Q: What does hybrid DFT (HSE06) give for YSc2AlN4 (R-3m)?
A: The volume is 11.3 Å³/atom.